| Crystal | Symmetry | measured | Theory | Remark | Calculated E_gap [eV] |
|---|---|---|---|---|---|
| francium sodium cerium bromide (Fr2NaCeBr6) | #225 | - | hybrid DFT (HSE06) | - | 4.81 |
| barium manganese silver phosphide (BaMnAgP) | #129 | - | hybrid DFT (HSE06) | - | 0.00 |
| potassium cerium thorium selenide (K3CeTh2Se6) | #12 | - | hybrid DFT (HSE06) | - | 0.00 |
| cesium potassium ruthenium oxide (Cs2K2RuO4) | #12 | - | DFT (r2SCAN) | - | 0.65 |
| C4H5N3 | C2/c | - | hybrid DFT (HSE06) | - | 3.69 |
| C2EuN2O2 | #161 | - | hybrid DFT (HSE06) | - | 2.17 |
| MgSc2Hf3N6 | C2/m | - | hybrid DFT (HSE06) | - | 0.00 |
| cadmium indium vanadium chloride (CdInVCl6) | #5 | - | hybrid DFT (HSE06) | - | 1.52 |
| potassium silver calcium fluoride (K2AgCaF6) | #123 | - | hybrid DFT (HSE06) | - | 0.00 |
| HS4Tl | #2 | - | hybrid DFT (HSE06) | - | 2.45 |
| Zr2V3Co | R-3m | - | DFT (r2SCAN) | - | 0.00 |
| CNb3Te3 | #11 | - | hybrid DFT (HSE06) | - | 0.00 |
| vanadium rhodium silicide (V6RhSi) | #200 | - | DFT (r2SCAN) | - | 0.00 |
| C7H6BrCl | Pna21 | - | hybrid DFT (HSE06) | - | 4.51 |
| thallium neodymium selenide (TlNdSe2) | #166 | - | GW (G₀W₀@r2SCAN) | 4f levels left out | 2.28 |
| At6Rb2Zr | #225 | - | hybrid DFT (HSE06) | - | 2.09 |
| sodium cobalt oxide (Na2Co3O6) | #12 | - | hybrid DFT (HSE06) | - | 2.79 |
| ClCsI2Mn | #123 | - | hybrid DFT (HSE06) | - | 3.24 |
| intermetallic Zr5AlSn3 | #193 | - | DFT (r2SCAN) | - | 0.00 |
| BaAl2Te2Se2 | Cccm | - | hybrid DFT (HSE06) | - | 2.89 |
| rhodium tin sulfide (Rh2SnS3) | #164 | - | hybrid DFT (HSE06) | - | 0.00 |
| OPSmZn | #166 | - | hybrid DFT (HSE06) | 4f levels left out | 2.03 |
| C6H6OS4 | Cc | - | hybrid DFT (HSE06) | - | 3.67 |
| potassium chromium oxide (K3CrO4) | #42 | - | hybrid DFT (HSE06) | - | 2.51 |
| CO3RbTl | #12 | - | hybrid DFT (HSE06) | - | 3.82 |
| Ag8GeTe6 | #1 | Ag8GeTe6 (F-43m): optical gap 0.47 eV (295 K, absorption edge) | r2SCAN+rVV10 | - | 0.42 |
| cesium rhodium bromide (Cs3RhBr6) | #12 | - | hybrid DFT (HSE06) | - | 3.17 |
| lanthanum nickel scandium oxide (La2NiScO6) | #14 | - | hybrid DFT (HSE06) | - | 2.41 |
| C18H20CdN6O8 | #2 | - | hybrid DFT (HSE06) | - | 4.03 |
| AcO2SeY | #99 | - | hybrid DFT (HSE06) | - | 4.03 |
| C4H10Cl4S2Te | P21 | - | hybrid DFT (HSE06) | - | 3.13 |
| NiAu2GaO4 | P-3m1 | - | hybrid DFT (HSE06) | - | 0.00 |